{"formula": "In3P2As (11-20)", "sg": "No. 156", "case": "6.4 Å slab", "xc": "PBE+D3(BJ)", "electron affinity [eV]": 4.34}
{"formula": "CoSbS", "sg": "P213", "case": "(001) surface, 5.8 Å film", "xc": "DFT (LDA)", "electron affinity [eV]": 4.54}
{"formula": "ordered PbS0.8Se0.2 (11-20)", "sg": "No. 166", "case": "8.6 Å slab", "xc": "BLYP", "electron affinity [eV]": 3.13}
{"formula": "strontium hydride (111)", "sg": "No. 225", "case": "13.5 Å slab", "xc": "DFT-PBE", "electron affinity [eV]": 2.64}
{"formula": "aluminum oxide (010)", "sg": "No. 58", "case": "19.4 Å slab", "xc": "DFT-PBE", "electron affinity [eV]": 4.20, "measured": "Al2O3 (amorphous): electron affinity 3 eV"}
{"formula": "fluorite cadmium fluoride (111)", "sg": "No. 225", "case": "15.9 Å slab", "xc": "DFT-PBE", "electron affinity [eV]": 5.29, "measured": "CdF2 (fluorite, Fm-3m): electron affinity 4 eV (single crystal, photoemission yield)"}
{"formula": "BP", "sg": "P63/mmc", "case": "sheet, 2 layers", "xc": "vdW-DF-cx", "electron affinity [eV]": 4.94}
{"formula": "ilmenite lithium niobate (10-11)", "case": "17.3 Å slab", "xc": "DFT-PBE", "electron affinity [eV]": 3.71, "measured": "LiNbO3 (R3c): electron affinity 1.5 eV"}
{"formula": "romarchite (tin monoxide)", "case": "free-standing 2D crystal, N = 2 layers", "xc": "DFT (LDA)", "electron affinity [eV]": 3.51, "measured": "SnO (P4/nmm): electron affinity 3.8 eV (printed film about 4 nm thick, UPS)"}
{"formula": "Ag2IBr", "sg": "P4/nmm", "case": "(100) surface, 4.3 Å film", "xc": "HSE06@PBE", "electron affinity [eV]": 3.41}
{"formula": "TiO2-II", "sg": "Pbcn", "case": "(001) surface, 4.9 Å film", "xc": "LDA+U", "electron affinity [eV]": 4.33, "measured": "TiO2 (rutile, P42/mnm): electron affinity 3.9 eV (approximate)"}
{"formula": "KSbO2 (001)", "sg": "No. 15", "case": "9.2 Å slab", "xc": "DFT-PBEsol", "electron affinity [eV]": 2.52}
{"formula": "ordered Ga0.6Al0.4As0.4Sb0.6 (11-20)", "sg": "No. 160", "case": "6.4 Å slab", "xc": "DFT (LDA)", "electron affinity [eV]": 4.83}
{"formula": "Ge2N2O (110)", "sg": "No. 36", "case": "19.7 Å slab", "xc": "DFT (r2SCAN)", "electron affinity [eV]": 4.20}
{"formula": "lead selenide", "case": "film with its surfaces parallel to the (110) planes, ≈13-Å-thick layer", "xc": "HSE06@PBE", "electron affinity [eV]": 3.68}
{"formula": "carobbiite (potassium fluoride)", "case": "(001) face, 16.3 Å slab", "xc": "HSE06@PBE", "electron affinity [eV]": 0.68}